Calculated properties

Compound & Symmetry & Case & Method & Result \\
\hline
Te & Pm-3m & +2% biaxial strain in the (001) plane, other dimensions held & PBE & D(E) averaged from about 0.2 eV below to about 0.2 eV above E_F 0.603 states/eV per atom; average electron speed at the Fermi level 14.79 10⁵ m/s; average in-plane stress (σ_xx + σ_yy)/2 (tensile > 0) 2.221 GPa \\
MoWNb2 & Pmm2, no. 25 & biaxial ε_∥ = +2%, (001) plane & PBEsol & D(E) averaged from about 0.2 eV below to about 0.2 eV above E_F 0.637 states/eV per atom \\